First-principles data

Li₃Y₃AgCuZn (space group No. 174) was studied in PET-OMat-S (machine-learned potential), where its lowest optical phonon frequency at Γ (imaginary shown as negative) equals 69.23 cm⁻¹.

Within PET-OMat-S (machine-learned potential), intermetallic La₃LuIn₄ (space group No. 123) is found to have a lowest optical phonon frequency at Γ (imaginary shown as negative) of 40.85 cm⁻¹.

Within EAM (force field), AuCu2Ag (space group P4/mmm) is found to have a lowest optical phonon frequency at Γ (imaginary shown as negative) of 91.71 cm⁻¹.

Within PET-OMat-S+D3(BJ) (machine-learned potential), Ba₄PbSeI₂ (space group No. 10) is found to have a lowest optical phonon frequency at Γ (imaginary shown as negative) of 34.06 cm⁻¹.